Calculated properties

TiN/Al<sub>0.67</sub>Sc<sub>0.33</sub>N/TiN stack in short circuit ((0001)-oriented wurtzite film, Ti-terminated (111) electrodes), 8 cation planes thick, ordered alloy with zigzag chains of the rarer cation, rock-salt TiN strained to fit the film, abrupt single-domain model, with Mo in place of the metal of the electrode's first plane at its top interface by LDA on r2SCAN+rVV10 geometries (remark: not checked against measurements; the electrode is strained by up to 5.6%; an electrode reconstructed) -> ferroelectric modulation of the two-interface mean electron barrier (P↑ minus P↓) -0.09 eV, E<sub>up</sub> − E<sub>down</sub> per unit area -0.62 J/m2
ferroelectric Pca2_1 Hf<sub>0.5</sub>Zr<sub>0.5</sub>O<sub>2</sub>(001) film sandwiched between Mo(110) electrodes under short-circuit conditions, 8 cation planes thick, ordered alloy, bcc Mo strained to fit the film, abrupt single-domain model, polarization counted from cubic fluorite, with Ta in place of the metal of the electrode's first plane at its top interface by RPBE on r2SCAN+rVV10 geometries (remark: not checked against measurements) -> ferroelectric modulation of the two-interface mean electron barrier (P↑ minus P↓) -0.01 eV, E<sub>up</sub> − E<sub>down</sub> per unit area 0.31 J/m2
short-circuited Pt(111)/wurtzite Al<sub>0.67</sub>Sc<sub>0.33</sub>N(0001)/Pt(111) capacitor, 8 cation planes thick, ordered alloy with zigzag chains of the rarer cation, fcc Pt strained to fit the film, abrupt single-domain model, with Al in place of the metal of the electrode's first plane at its top interface by PBEsol on r2SCAN+rVV10 geometries (remark: not checked against measurements; an electrode reconstructed) -> ferroelectric modulation of the two-interface mean electron barrier (P↑ minus P↓) -0.55 eV, E<sub>up</sub> − E<sub>down</sub> per unit area 3.64 J/m2